antifluorite K2Se (Fm-3m) / DFT (r2SCAN) / CBM effective mass: 0.34 m0
Li3Te4NbO12 (P1) / DFT-PBE (remark: doubtful) / CBM effective mass: 2.25 m0
ordered Ba₀.₅Sr₀.₅HfO₃ (#123) / DFT-PBE / CBM effective mass: 0.48 m0
CaMgAsI (#25) / DFT-PBEsol / CBM effective mass: 0.20 m0
Zn₃SeTe₂ (#156) / DFT-PBEsol / CBM effective mass: 0.09 m0
barium tin zirconium oxide (BaSnZr₂O₆) (#121) / DFT-PBE (remark: doubtful) / CBM effective mass: 0.52 m0
strontium yttrium indium selenide (Sr₂YInSe₅) (#36), at the lattice parameters of Ba₂YInSe₅ / DFT-PBEsol / CBM effective mass: 0.19 m0
beryllium cadmium mercury sulfide (BeCd₂HgS₄) (#6) / DFT-PBE / CBM effective mass: 0.15 m0